First-principles data

NaZn2GaSe4 (space group I-42m) by r2SCAN => E_form -0.88 eV/atom
rhombohedral yttrium magnesium chromium sulfide (YMg2Cr3S8) (space group R-3m) by r2SCAN (remark: without scattering by spins) => κ_L along a at room temperature (BTE, r2SCAN) 11.24 W/m-K, phonon thermal conductivity along b at room temperature from r²SCAN Boltzmann transport calculations 11.24 W/m-K, c-axis lattice thermal conductivity at room temperature from the Boltzmann transport equation with r2SCAN 12.29 W/m-K, direction-averaged phonon thermal conductivity of the isotopically pure crystal at room temperature from the Boltzmann transport equation with r2SCAN 11.73 W/m-K, largest eigenvalue of κ_lat (r2SCAN, phonon BTE, T = 300 K) 12.29 W/m-K
BaVTeO6 (space group P-31c) by r2SCAN => mass per unit volume 5.10 g/cc, signed distance to the hull of all other phases (positive above) 55 meV atom⁻¹, atomisation energy per atom 5.12 eV/atom
iridarsenite (IrAs2), temperature: 300, mass of: Ir, mass: 74.9 by Boltzmann equation in the hybrid HSE06, with Ir's mass set to 74.9 => ⟨κ_l⟩ (300 K, BTE, HSE06, one element assigned a different mass) 47.63 W/m-K, maximum directional κ_lat at room temperature from the phonon BTE with HSE06 force constants and an artificial mass for one element 51.24 W/m-K, smallest principal value of the HSE06 BTE lattice thermal conductivity tensor at room temperature with the mass of one element artificially altered 41.81 W/m-K, phonon thermal conductivity anisotropy (highest/lowest direction) at room temperature from the Boltzmann equation in HSE06, with mass substitution on one element 1.23, HSE06-BTE mean phonon thermal conductivity κ_ph at room temperature with no isotope disorder and the mass of one element substituted 47.72 W/m-K, average fractional linewidth Γ/ω at room temperature from the HSE06 phonon BTE with a fictitious mass for one atomic species 0.16 %
orthorhombic Th-Co-Ni compound ThCo2Ni3 (space group Cmmm), (041)-oriented surface by r2SCAN => surface energy σ 2.10 J/m2
Hf2MoAl3 (space group P63/mmc) by r2SCAN => compression modulus 142 GPa
monoclinic chromium fluoride (Cr2F5) (space group C2/c), temperature: 300, mass of: F, mass: 1.0 by Boltzmann equation in r²SCAN, with F's mass set to 1 (remark: without scattering by spins) => κ_l,b (300 K, BTE, r2SCAN, mass substitution on one element) 24.24 W/m-K, r²SCAN Boltzmann transport lattice thermal conductivity κ_lat along c at room temperature with an artificial mass for one element 23.41 W/m-K
Ta5Mo4Fe (space group R-3m), wavelength: 633, thickness: 10 by r2SCAN => CIE b* 3, chroma C* 4, solar absorptance of a flat surface 36 %, daylight transmittance at a film thickness of 10 nm 21 %, hyperbolic bandwidth 0.00 eV, polarization-dependent reflectance difference (633 nm) 1 points
monoclinic calcium titanium tungsten oxide (Ca2TiWO6) (space group P2_1/c) by r²SCAN+U+rVV10 => maximum magnetic moment on an individual atom 0.84 μ_B, magnetisation μ_0M 0.00 T, energy gain of the FM state over the most stable alternative spin configuration -15 meV per magnetic atom
rhombohedral molybdenum boride (MoB3) (space group R-3m) by r2SCAN => r2SCAN λ⟨ω²⟩ with spin-orbit correction where applied 1008 meV², r2SCAN logarithmically averaged phonon energy ħω_log, with the spin-orbit coupling correction if any 47.9 meV
monoclinic indium aluminum phosphide (InAl2P3) (space group Cc) by phonons at Γ and the response to a field (r²SCAN) => static dielectric constant used in AMSET 10.5, effective polar optical phonon energy 49 meV
GaGeO3 (space group P-31m), temperature: 300, mass of: Ga, mass: 300.0 by Boltzmann equation in the hybrid HSE06, with Ga's mass set to 300 => relative coherence contribution to the lattice thermal conductivity at room temperature (BTE, HSE06, mass of one element modified) 1.44 %, 4ph share of the total scattering rate of heat-carrying phonons at room temperature (HSE06 phonon BTE, mass substitution on one element) 4.1 %, 50% heat accumulation mean free path Λ_50 at room temperature from the Boltzmann transport equation (HSE06, mass substitution on one element) 460.4 nm, a-axis lattice thermal conductivity at room temperature (BTE, HSE06, atomic mass of one element modified) 21.69 W/m-K, lattice thermal conductivity along the b axis at room temperature from the Boltzmann transport equation in HSE06 with the atomic mass of one element changed 21.69 W/m-K, c-axis lattice thermal conductivity κ_l at room temperature from Boltzmann transport with the HSE06 hybrid functional and a modified mass for one element 15.93 W/m-K
orthorhombic Ho-Fe-Co compound HoFeCo (space group Imma), (103)-oriented surface by r2SCAN => E_vac − E_F 3.37 eV
orthorhombic silver zinc indium sulfide (Ag2ZnIn2S5) (space group C222_1), temperature: 300, mass of: Ag, mass: 27.0 by Boltzmann equation in r²SCAN, with Ag's mass set to 27 => wave-like tunneling fraction of the lattice thermal conductivity at room temperature from the Boltzmann transport equation in r2SCAN with the mass of one element altered 12.13 %, four-phonon contribution to the total scattering rate of heat-carrying phonons at room temperature with one element's mass modified (BTE, r2SCAN) 30.4 %, phonon MFP at 50% κ_L accumulation at room temperature from the r2SCAN BTE with the atomic mass of one element modified 58.3 nm, a-axis lattice thermal conductivity κ_lat at room temperature with mass substitution on one element (r2SCAN, phonon BTE) 2.14 W/m-K, κ_l,b (300 K, BTE, r2SCAN, mass substitution on one element) 2.01 W/m-K, r²SCAN Boltzmann transport lattice thermal conductivity κ_lat along c at room temperature with an artificial mass for one element 2.26 W/m-K
hexagonal Nb-Co-Ga compound Nb2Co3Ga (space group P6_3/mmc), (20-23)-oriented surface by r2SCAN => surface energy σ 2.58 J/m2
orthorhombic lanthanum vanadium oxide (LaVO3) (space group Pnma) by r²SCAN+U => mass per unit volume 6.50 g/cc, signed distance to the hull of all other phases (positive above) -62 meV atom⁻¹
monoclinic strontium molybdenum oxide (SrMo5O8) (space group P2_1/c) by DD-r²SCANH with spin-orbit coupling => E_g^dir − E_g (DD-r2SCANH) 0.00 eV
VTc2Si (space group Fm-3m) by r2SCAN => r2SCAN resistivity of a square wire of width 8 nm at room temperature, including any spin-orbit correction 20.8 μΩ·cm, Drude momentum relaxation time of electrons at room temperature in r2SCAN, with any spin-orbit coupling correction included 17.6 fs, r2SCAN Ziman electron-phonon resistivity at 77 K, SOC-corrected where applicable 1.10 μΩ·cm, plasma frequency (r2SCAN, with any SOC correction) 4.86 eV, d ln ρ_e-ph/dT at room temperature (r2SCAN, SOC-corrected where applicable) 0.395 % per K, maximum-to-minimum directional resistivity ratio 1.00
CaTi4Rh5 (space group P4/mmm) by linear response in r²SCAN => electron-phonon coupling strength from r²SCAN with any correction for spin-orbit interaction 1.28
tetragonal copper arsenide (Cu8As) (space group I4/mmm) by r2SCAN => magnetization M 0.00 Bohr magnetons per atom
monoclinic BeAl2SiN4 (space group Pc) by r²SCAN+rVV10 => V/N 9.3 A^3/atom
monoclinic Ag2HgGeTeSe3 (space group Cm) by r²SCANh => V/N 27.7 A^3/atom
tetragonal indium aluminum antimonide (InAlSb2) (space group P-4m2), temperature: 600, carriers: electrons, doping: 19 by AMSET, without screening, in r²SCAN with spin-orbit coupling => n-type Seebeck coefficient S (10¹⁹ cm⁻³, 600 K, AMSET) -272 μV K⁻¹
CuBe2GaTe4 (space group I-4) by r2SCAN => E_form -0.39 eV/atom